Computed values

## H atom transfer from adsorbed CHC to the Si-terminated (112) surface of tetragonal WSi2, leaving C2*
rev-vdW-DF2 results
remark: this method missed its lab check; a much lower path may exist
activation barrier from the adsorbed reactant: 1.86 eV

## first transition state in the aqueous cleavage of the B-O bond of B(OH)2-OPO(OH)2 (a cluster model of borophosphosilicate glass) by water, 3 further explicit waters, in pure water, associative path; at this point: B-O forms
ωB97M-V/SMD//B3LYP-D4 results
B-O Wiberg bond order (bond to the leaving group): 0.82
intrinsic atomic orbital charge on the central B: 0.93 e
intrinsic atomic orbital charge on the leaving O: -0.84 e
B-O Wiberg bond order (forming bond): 0.23

## the reaction AlClI* → AlI* + Cl* on Al-terminated θ-CuAl2(001)
optB88-vdW//rev-vdW-DF2 results
remark: this method puts whole depositions too far uphill
reaction energy (each species adsorbed separately): 0.20 eV

## gas-phase reaction Al(hfac)Cl2 → Al(CF3C(O)CHCO)Cl2 + CF3, hfac: hexafluoroacetylacetonate
a collision-limit estimate on r2SCAN-D4//PBE0-D3(BJ) with Lindemann falloff results
remark: not checked against measurements
log10 of an upper bound on the rate constant in s⁻¹ (300 °C, in 100 Pa of N2): -12.9